First-principles data

r2SCAN run on VRh2 (space group #62) finished: 3d orbital population per V atom (occupied states) = 3.7, normalized first moment of the occupied V 3d projected density of states about EF = -2.85 eV, 4d orbital population per Rh atom (occupied states) = 8.2, normalized first moment of the occupied Rh 4d projected density of states about EF = -3.33 eV
r2SCAN run on Sc2RhAg (space group #123) finished: electric field gradient Vzz at Sc = -1.58 ×10²¹ V/m², EFG asymmetry parameter η at the Sc site = 0.43, magnitude of the Sc quadrupole coupling constant = 8.43 MHz, highest ν_NQR(Sc) = 1.77 MHz, electric field gradient Vzz at Rh = -1.00 ×10²¹ V/m², EFG asymmetry parameter η at the Rh site = 0.00
r2SCAN run on BaYMg17 (space group #160) finished: 11 component of the elastic stiffness tensor in Voigt notation = 72.3 GPa, 12 component of the elastic stiffness tensor in Voigt notation = 20.8 GPa, 13 component of the elastic stiffness tensor in Voigt notation = 16.4 GPa, 33 component of the elastic stiffness tensor in Voigt notation = 78.0 GPa, 44 component of the elastic stiffness tensor in Voigt notation = 24.2 GPa, 14 component of the elastic stiffness tensor in Voigt notation = -1.7 GPa
HSE06 run on Cs2Cu3SnF12 (space group P21/c) finished: calculated minimum direct band gap = 4.92 eV, calculated E_gap with SO coupling = 4.89 eV
r2SCAN run on Zr3N2 (space group #167) finished: optical reflectivity R at 450 nm = 41 %, optical reflectivity R at 550 nm = 39 %, optical reflectivity R at 633 nm = 45 %, optical reflectivity R at 650 nm = 47 %
r²SCAN+rVV10 shifted to the HSE06 gap run on Rb2PdI4 (space group P4/mmm) finished: long-wavelength refractive index = 1.95, ε∞ = 3.82, refractive index n (λ = 589 nm) = 2.09, long-wavelength birefringence = 0.334, birefringence at 589 nm = 0.485, direct absorption edge (α = 1 μm⁻¹) = 2.78 eV
r2SCAN run on skutterudite Co2Ge3S3 (space group R-3) finished: electron effective mass in the ab plane = 1.8 m0, me* along c = 1.7 m0
r2SCAN run on Ni3PdZn4 (space group #166) finished: PDOS(EF) of nickel 3d orbitals per eV per atom of Ni = 0.70, PDOS(EF) of palladium 4d orbitals per eV per atom of Pd = 0.25, PDOS(EF) of zinc 3d orbitals per eV per atom of Zn = 0.009
r2SCAN run on Ca6Si2ON (space group Fm-3m) (remark: metallic, and in good metals electrons carry most of the heat) finished: K/μ = 1.44, longitudinal wave speed cL = 6.96 km/s, shear sound velocity = 4.18 km/s, average speed of sound = 4.63 km/s, Debye temperature (ΘD) = 497 K, κL,min = 1.1 W/(m·K)
r2SCAN run on Tl5BiF8 (space group R-3m) finished: electric field gradient Vzz at Bi = -4.28 ×10²¹ V/m², EFG asymmetry parameter η at the Bi site = 0.00, magnitude of the Bi quadrupole coupling constant = 43.6 MHz, highest ν_NQR(Bi) = 7.27 MHz
r²SCAN+rVV10 run on Ba2LaInTe4 (space group P2/m) finished: me* along b = 0.32 m0, conduction-band effective mass along the [101] axis = 0.34 m0, conduction-band effective mass along the [10−1] axis = 3.4 m0
HSE06 run on LiUN2 (space group #141) finished: calculated energy gap = 2.20 eV